DFT results

With r2SCAN + T-matrix and Boltzmann transport, we obtain for the La_Ga defect in gallium(III) nitride (GaN) (defect charge +1, spin moment 1 μB, n_def = 1×10²⁰ cm⁻³, scattering by free carriers excluded, direction-averaged) (remark: this method missed its lab check on dopants that give free carriers; the defect's scattering is probably a little low; leaves out scattering by the defect's spin or reorientation; rough, as its electronic state depends on the k-points; sensitive to a small gap between the defect's levels) a reduction in lattice thermal conductivity at 300 K of 72 % and an additional thermal resistivity at 300 K of 11 m K/kW.

With r2SCAN + transition-state theory with a kT/h prefactor, we obtain for a C₃-back-bonded Si dangling bond near the polar-face interfaces of nitrided SiO2 with 4H-SiC (0.7 Å into the 4H-SiC from interface 1, the Si face, (0001), of 4H-SiC against nitrided SiO2, total charge -1, reaction: Si-H + H in a bond of the channel → bare Si + H2) (remark: one path at one site in one model; only one step of a longer route, starting from an intermediate; the same calculation in HSE06 missed its lab check) a log10(kf/s⁻¹) with zero-point energy correction at 125 °C of -5.1, a log10(kf/s⁻¹) with zero-point energy correction at 400 °C of 2.5, a log10 of the ZPE-corrected reverse rate constant in s⁻¹ at 125 °C of 3.1 and a log10 of the ZPE-corrected reverse rate constant in s⁻¹ at 400 °C of 7.3.

Calculations on the reaction Zr* + F* + SiH4(g) → ZrH* + SiH3F(g) at a top Zr atom (originally bonded to 6 F; already out on the surface, 6.4 Å from its lattice site) on surface-fluorinated monoclinic ZrO2(-111) (F coverage: 18.0 atoms/nm²) (on a reconstructed surface, cell area 1.33 nm²) with HSE06-D3(BJ)//r2SCAN+rVV10 (remark: not checked against measurements; includes a rearrangement of the surface; the surface has many rebuilt forms, and lower ones may exist; the surface is metastable, as it has a lower form) yield a reaction energy for uptake of the ligand of 1.05 eV.

Calculations on the gas-phase reaction of the precursor Rh(hfac)(CO)2 with the co-reactant SiH2Cl2, giving RhH(SiHCl2)(hfac)(CO)2 by oxidative addition (hfac: hexafluoroacetylacetonate) with ωB97M-V//ωB97X-D3(BJ) (remark: this method missed its lab check on activation energies) yield a H(TS) − H(separated reactants) at 298 K on the singlet (S = 0) surface of 46.8 kJ/mol.

Calculations on an O atom (neighbours Ga at 1.89 Å (which has 4 O), In at 2.22 Å (6 O), Zn at 2.25 Å (5 O), In at 2.46 Å (6 O), In at 2.54 Å (4 O); 3.01 Å from the defect) at an O vacancy (charge 0; the missing O was bonded to 1 In, 1 Ga and 1 Zn; nearest metals In at 1.8 Å, Ga at 2.5 Å, Zn at 2.6 Å, Zn at 2.7 Å and In at 3.3 Å) in amorphous multicomponent oxide with In, Ga and Zn cations in a mole ratio of 3:2:1 with HSE06 ΔSCF on r2SCAN geometries (remark: not checked against measurements; a learned potential made the glass; it may ionize in a larger cell) yield an O 1s chemical shift in binding energy, referenced to the average of all O sites in the defect-free film of -0.42 eV.

With DD-PBE0, we obtain for an O vacancy holding one H in amorphous In-Sn oxide (In:Sn = 1:1) (remark: a learned potential made the glass; not checked against measurements; leaves out levels buried in the valence band; some of its traps are shallow in r2SCAN, and may ionise in a larger cell) a standard deviation among sites of the filled Kohn-Sham defect level, charge state -1 of 0.30 eV.

Calculations on an ordered monolayer of the thiol C11H25NS (R-SH → RS* + ½ H2, R = 11-aminoundecyl) on pristine (111) facet of Al (4.15 molecules/nm², 2 per cell) with optB88-vdW on rev-vdW-DF2 geometries (remark: not checked against measurements; a thicker slab binds a little more weakly) yield a per-molecule reaction energy ΔEr (from the uncoated surface and gaseous reactant, ΔEr < 0 favorable) of -2.56 eV.

Calculations on the oxidative addition reaction Rh(Me-amd)(CO)(g) + CH4(g) → RhH(Me-amd)(CH3)(CO)(g) (Me-amd: N,N'-dimethylacetamidinate) with r2SCAN-D4//ωB97X-D3(BJ) (remark: the same calculation in ωB97M-V missed its lab check on activation energies) yield a H(TS) − H(separated reactants) at 298 K on the singlet (S = 0) surface of -36.2 kJ/mol.

With transition-state theory with Eckart tunneling on ωB97M-V//ωB97X-D3(BJ), we obtain for the gas-phase protolysis MnCp2 + HCl → MnCpCl + CpH (remark: this method missed its lab check on rates; a ground state's spin is unsure; a lower saddle may exist) a high-pressure-limit log₁₀(reaction efficiency per collision) at 100 °C of -5.4, a high-pressure-limit log₁₀(reaction efficiency per collision) at 200 °C of -5.1, a high-pressure-limit log₁₀(reaction efficiency per collision) at 300 °C of -4.8 and a high-pressure-limit log₁₀(reaction efficiency per collision) at 400 °C of -4.6.

With HSE06 on r2SCAN+rVV10 geometries, we obtain for wurtzite GaN alloyed with Mg and Hf at 8.33% and 8.33% of the cation sites, respectively ((0001) layer under equibiaxial strain of 0%, one Ga40Mg4Hf4N48 special quasi-random cell, domain-wall-free polarity inversion through the h-BN-like layered structure) (remark: not checked against measurements) a barrier height for polarization switching of 443.1 meV per formula unit.

With optB88-vdW//rev-vdW-DF2, we obtain for the reaction Si3H8* → SiH3SiH2SiH2* + H* on Si-terminated NiSi2(111) precovered with 15.6 Si per nm² (1.15 nm² cell) (remark: the same calculation in rev-vdW-DF2 missed its lab check on clean surfaces' barriers) an intrinsic activation energy of the surface step, from the adsorbed reactant of 0.82 eV, an Ea,app (from the gas-phase reactant) of 0.28 eV and a ΔETS relative to the clean surface (gas-phase reference for both) of 0.09 eV.

Calculations on interstitial O near the a-SiO2/a-InGaZnO4 interface in structure model 2 (6.3 Å into the amorphous InGaZnO4 from interface 2, bonded to 1 Ga + 1 In + 1 Zn at charge +2, bonded to 1 Ga + 1 In + 1 Zn at charge -2) with DFT-r2SCAN (remark: one site in one model; a metastable level in HSE06; the glass itself may hold the carrier; the defect moves or rebonds away from this site; not converged with the cell's size; its depth differs with its charge; the same calculation in HSE06 missed its lab check) yield an E(-1/-2) − EV, with EV of amorphous InGaZnO4 of 0.77 eV.

Calculations on Fe on Zn's site in MgZn3Se4 [P-43m] (an ordered alloy, with the pure elements as reservoirs) with r2SCAN with HSE06 band edges (remark: not checked against measurements) yield a formation energy with the Fermi level at midgap of 1.16 eV and a favoured charge state with the Fermi energy at the middle of the band gap of 0.00 e.

Calculations on [As(C2O4)2(OH)2]− in water (octahedral, singlet, ligand bound by 4 carboxyl O; ligand, in any protonation state: oxalate) with ωB97M-V/SMD//B3LYP-D4 with no outer waters yield a lowest As–O(carboxyl) Wiberg bond index of 0.49, a greatest Wiberg BO of any As–O(carboxy) bond of 0.52 and a WBI of the As–O(hydroxide) bond of 0.73.

Calculations on one impact of a neutral 5 eV H atom on (2×1)-reconstructed silicon (100) surface with one hydrogen atom bonded to each dimer atom (impinging normally, impact parameters 1.92 Å (Si, 1.2 Å below the top) and 0.14 Å (Si, 2.5 Å below the top), slab 0 K, depth below the host's uppermost atom, negative if above) with r2SCAN molecular dynamics (remark: one trajectory, not a mean) yield a potential energy gain after 0.3 fs of -0.05 eV, a potential energy gain after 2.3 fs of -0.08 eV, a potential energy gain after 4.3 fs of -0.14 eV, a potential energy gain after 6.3 fs of -0.23 eV, a potential energy gain after 8.3 fs of -0.39 eV and a potential energy gain after 10.3 fs of -0.41 eV.

Calculations on the Pt_Ti defect in tetragonal lead titanium oxide [P4mm] with DD-RSH-CAM yield a q_max (stable charge states) of 1 e and a lowest stable net charge of -4 e.